Calculated properties

| Crystal | System | Functional | Remark | O 1s binding energy (referenced to the vacuum level of the adsorbate-free surface, calibrated to one measured line) [eV] | Oxygen 1s core-electron binding energy shift (ΔCEBE) from the same level in the substrate [eV] |
|---|---|---|---|---|---|
| α-cristobalite SiO2(101) with 4.9 single silanols per nm² | surface O atom (bonded to H and Si, and to In of the adsorbate; donating an H bond to O; 0.1 Å below the adsorbate-free surface's top heavy atom) beside the adsorbed product of the step O-InCl2* + Sb(SiMe3)3 → O-InCl(Sb(SiMe3)2)* + SiMe3Cl (earlier: InCl3 monomer binds at O-H and loses Cl as HCl), coverage 0.61 per nm² | HSE06 ΔSCF on r²SCAN+rVV10 geometries | its lab check passed, but had no case like this; the product may have lower forms; less sure, as electrons probably drifted into a level that the hole pulls down | 539.15 | 1.19 |
| hydroxylated monoclinic HfO2(-111), with 2.3 terminal OH, 2.3 bridging OH and 2.3 H2O per nm² | surface O atom (bonded to H and Hf, and to Si of the adsorbate; accepting an H bond from O, donating an H bond to Cl; 0.1 Å above the adsorbate-free surface's top heavy atom) beside reacted Si2Cl6 (split into Cl4Si2 (on O) and 2 × Cl (on Hf)), coverage 0.76 per nm² | HSE06 ΔSCF on r²SCAN+rVV10 geometries | its lab check passed, but had no case like this; other products may be lower | 537.30 | 2.57 |